- MnFeCo3Ni3 (P-4m2), (001) plane strained biaxially by +2.4%: DFT (PBEsol) lattice constant a 3.595 Å, lattice constant c 6.677 Å, density 8.920 g/cm³, mean distance to the nearest neighbour 2.439 Å, shortest distance from Ni to its first shell of neighbours 2.446 Å, longest distance from Ni to its first shell of neighbours 2.543 Å
- TaZrTi2N4 (C2/m): SevenNet-l3i5 (machine-learned potential) (remark: without LO-TO splitting) highest zone-center phonon frequency 572 cm-1
- TiNbAlC (P-3m1), +3.6% uniaxial strain along [0001], other dimensions held: PET-OMAD-S (machine-learned potential) energy relative to the unstrained cell 14.11 meV/atom, uniaxial stress, positive in tension 8.714 GPa
- ordered Sn0.125Si0.875C (P3m1): GFN1-xTB (tight binding) mean electron effective mass 0.85 m_e
- Co6ZrVGe5 (P-6m2): rev-vdW-DF2 computed band gap 0.0 eV
- Sc2InN3 (P-3m1): DFT (PBE) shear modulus (Hill average) 114.4 GPa, Young's modulus (Hill average) 285.0 GPa, elastic constant C11 374.9 GPa, elastic constant C12 103.9 GPa, elastic constant C13 89.41 GPa
- SrMgOS (R3m), external pressure of 8 GPa: DFT (PBE) volume 16 Å³/atom
- ordered BaZr0.5Ti0.5O3 (P4/mmm), (110) plane strained biaxially by -2%: PET-OMat-S+D3(BJ) (machine-learned potential) energy relative to the unstrained cell 12.03 meV/atom, mean in-plane stress, positive in tension -7.176 GPa